DFT results

Cd2Hg3STe4 (Cm), -0.8% uniaxial strain along [010] / r²SCAN / lowest optical phonon at the zone centre (negative if imaginary): 15.79 cm⁻¹
NaBaAs (#129) / GGA-PBEsol / lowest optical phonon at the zone centre (negative if imaginary): 62.73 cm⁻¹ / mean lattice thermal conductivity at 300 K: 1.910 W/(m K) / lattice thermal conductivity across the c axis at 300 K: 2.119 W/(m K) / mean lattice thermal conductivity at 300 K with a single isotope of each element: 1.913 W/(m K)
BaCaO2 (#194) / MACE-MPA-0+D3(BJ) (machine-learned potential) / lowest optical phonon at the zone centre (negative if imaginary): 67.10 cm⁻¹
Zn5Se4Te (#119) / Stillinger-Weber (force field) / lowest optical phonon at the zone centre (negative if imaginary): 53.58 cm⁻¹
SrCa2Ga4 (#71), (001) biaxial strain, ε_∥ = +3.6%, ε_⊥ = 0 / HSE / lowest optical phonon at the zone centre (negative if imaginary): 61.37 cm⁻¹
SiTe2 (#72), (001) in-plane biaxial strain of -0.75% / LDA / lowest optical phonon at the zone centre (negative if imaginary): 50.00 cm⁻¹
AgYSSe (R3m) / r²SCAN / lowest optical phonon at the zone centre (negative if imaginary): 42.59 cm⁻¹
Ag2TlBSe4 (#82) / GGA-PBEsol / lowest optical phonon at the zone centre (negative if imaginary): 18.55 cm⁻¹
PtNi2Ga (P4/mmm) / PET-OMat-S (machine-learned potential) / lowest optical phonon at the zone centre (negative if imaginary): 101.8 cm⁻¹
AlW4 (#87) / GGA-PBEsol / lowest optical phonon at the zone centre (negative if imaginary): 151.8 cm⁻¹
In3Al2P2Sb3 (#160) / LDA / lowest optical phonon at the zone centre (negative if imaginary): 30.41 cm⁻¹
CdMg3Se3Te (R3m) / r²SCAN / lowest optical phonon at the zone centre (negative if imaginary): 55.28 cm⁻¹
BaLaAgS2Se (#63) / GGA-PBEsol / lowest optical phonon at the zone centre (negative if imaginary): 35.23 cm⁻¹ / mean electronic relative permittivity: 6.661 / long-wavelength refractive index (mean over directions): 2.581
SnGe5C2 (#160), (0001) in-plane biaxial strain of -1.5% / GGA-PBEsol / lowest optical phonon at the zone centre (negative if imaginary): 47.89 cm⁻¹
WAlO4 (Cmmm), +1% biaxial strain in the (001) plane / r²SCAN / lowest optical phonon at the zone centre (negative if imaginary): 170.9 cm⁻¹
TaVMo2 (#65) / HSE / lowest optical phonon at the zone centre (negative if imaginary): 110.4 cm⁻¹
GaAl5N6 (P3m1) / GGA-PBEsol / lowest optical phonon at the zone centre (negative if imaginary): 96.01 cm⁻¹ / mean lattice thermal conductivity at 300 K: 128.9 W/(m K) / lattice thermal conductivity across the c axis at 300 K: 164.5 W/(m K) / mean lattice thermal conductivity at 300 K with a single isotope of each element: 132.7 W/(m K)
Ga2Sc2AlN5 (#160), under 6 GPa pressure / r²SCAN / lowest optical phonon at the zone centre (negative if imaginary): 110.2 cm⁻¹ / mean electronic relative permittivity: 7.796 / long-wavelength refractive index (mean over directions): 2.792
RbBrF2 (#166), (0001) biaxial strain, ε_∥ = -2.25%, ε_⊥ = 0 / r2SCAN+D3(BJ) / lowest optical phonon at the zone centre (negative if imaginary): 73.74 cm⁻¹ / mean electronic relative permittivity: 2.186 / long-wavelength refractive index (mean over directions): 1.479 / birefringence (extraordinary less ordinary index): 0.208
InMgBi (#216), under 3 GPa pressure / r²SCAN / lowest optical phonon at the zone centre (negative if imaginary): 102.6 cm⁻¹
Cs3KH4O4 (P1) / r²SCAN / lowest optical phonon at the zone centre (negative if imaginary): 43.29 cm⁻¹ / mean electronic relative permittivity: 2.663 / long-wavelength refractive index (mean over directions): 1.632
Y4AgIn (P4/mmm) / MACE-MPA-0 (machine-learned potential) / lowest optical phonon at the zone centre (negative if imaginary): 53.20 cm⁻¹
Li2MgH4 (#139) / GGA-PBEsol / lowest optical phonon at the zone centre (negative if imaginary): -315.1 cm⁻¹ / mean electronic relative permittivity: 3.846 / long-wavelength refractive index (mean over directions): 1.961 / birefringence (extraordinary less ordinary index): -0.133
PtNi5 (P-6m2), +0.75% biaxial strain in the (0001) plane / r²SCAN (remark: doubtful: the run may have ended in a false, metastable or unconverged electronic or spin state) / lowest optical phonon at the zone centre (negative if imaginary): -322.6 cm⁻¹